DFT results

crystal & case & functional & remark & log10 of the rate of crossing the barrier in s⁻¹ (from the gas at 1 Torr, per free site, 25 °C) & log10 of the rate of crossing the barrier in s⁻¹ (from the gas at 1 Torr, per free site, 250 °C) & log10 of the rate of crossing the barrier in s⁻¹ (from the gas at 1 Torr, per free site, 600 °C) & log10 of the rate constant of crossing the barrier in s⁻¹ (from the adsorbed state, 25 °C) & log10 of the rate constant of crossing the barrier in s⁻¹ (from the adsorbed state, 250 °C) & log10 of the rate constant of crossing the barrier in s⁻¹ (from the adsorbed state, 600 °C) \\
\hline
α-cristobalite SiO2(101) surface with 4.9 single silanols/nm² & etch step (*CH2)Si(CH3)3 + H2O(g) → *CH3 + Si(CH3)3(OH)(g) (H2O breaking the last Si-C back bond), simulation box with 1.63 nm² in-plane area & transition-state theory on r²SCAN+rVV10 & this method missed its lab check on barriers & -22.8 & -12.7 & -7.2 & -22.3 & -7.8 & -0.1 \\